Simulation summary

compound & space group & method & formation energy from the elements [eV per atom] & lab value \\
\hline
Si$_{2}$O$_{3}$Se & C2 & r2SCAN+rVV10 & -2.31 & - \\
AsP3S6 & P-1 & HSE06+D3 & -0.17 & - \\
RaCuAl$_{4}$Si$_{2}$ & R$\bar{3}$m & r2SCAN & -0.23 & - \\
Sr$_{4}$La$_{3}$Ge$_{13}$ & Cmcm & r2SCAN & -0.65 & - \\
Ca2IrTaO6 & P21/c & r2SCAN & -2.68 & - \\
LiSr$_{4}$SbS$_{3}$ & P6$_{3}$/mmc & r2SCAN+rVV10 & -1.99 & - \\
Cu2WO4 & C2/c & r2SCAN+U+rVV10 & -1.45 & - \\
CsRbCu$_{2}$TiSnO$_{6}$ & P2$_{1}$/m & r2SCAN+rVV10 & -1.84 & - \\
CsBaBiTeO$_{6}$ & P4/nmm & r2SCAN & -1.80 & - \\
MgO2 & Pa-3 & r2SCAN+rVV10 & -1.93 & formation enthalpy -148.9 kcal/mol, or -2.152 eV/atom (298 K) \\
KVN$_{2}$ & C2/c & r2SCAN+rVV10 & -0.96 & - \\
CuZn$_{2}$CoS$_{4}$ & I$\bar{4}$2m & r2SCAN & -0.65 & - \\